Formula	Case	Method	Remark	Core-level Zr 3d5/2 binding-energy shift (relative to the substrate's own line) [eV]
hydroxylated monoclinic ZrO2(-111), with 4.5 bridging OH per nm²	surface Zr atom (bonded to 6 O, and to Cl of the adsorbate; 1.5 Å below the adsorbate-free surface's top heavy atom) beside reacted SOCl2 (split into OS (on O and Zr), HCl (with H from the slab, on Zr) and Cl (on Zr)), coverage 0.75 per nm²	HSE06 ΔSCF on r2SCAN+rVV10 geometries	its lab check passed, but had no case like this; other products may be lower; less sure for a transition metal in a compound	0.16